crystal & symmetry & case & functional & remark & result \\
\hline
rhombohedral GaBa & R$\bar{3}$m, no. 166 & ε_[11$\bar{2}$0] = +3%, uniaxial & PET-OMat-S (machine-learned potential) & - & lowest optical-branch frequency at the BZ center (negative for an imaginary mode) 23.14 cm-1 \\
V3Ta2NbC6 & P-3m1 & - & PET-OMAD-S (machine-learned potential) & - & lowest optical-branch frequency at the BZ center (negative for an imaginary mode) 74.94 cm-1 \\
monoclinic RuW$_{2}$Ta & C2/m, no. 12 & - & DFT-HSE06 & - & volume 15.7 Å^3/atom \\
In3GaTeSeS2 & Pm, monoclinic & - & DFT-r2SCAN & - & electron band mass 0.37 m0 \\
orthorhombic Pb$_{3}$Cd$_{2}$S$_{3}$Se$_{2}$ & Imm2, no. 44 & - & DFT-r2SCAN & - & directionally averaged hole effective mass (harmonic mean) 1.721 m0 \\
monoclinic Al$_{5}$NP$_{3}$Sb & Cm, no. 8 & - & vdW-DF-C09 & - & volume 19.7 Å^3/atom \\
rhombohedral Ga$_{2}$Al$_{2}$ScN$_{5}$ & R3m, no. 160 & - & DFT-PBEsol & without LO-TO splitting & ω$_{max}$(Γ) 777 cm-1 \\
hexagonal Si$_{2}$CGe & P6$_{3}$mc, no. 186 & -0.75% (0001) biaxial strain & DFT-r2SCAN & - & phonon-limited basal-plane resistivity at 300 K 38.01 μΩ-cm; phonon-limited electrical resistivity ρ$_{c}$ at 300 K 93.42 μΩ-cm; e-ph coupling constant 0.361; average distance an electron travels between collisions at 300 K 7.668 nm \\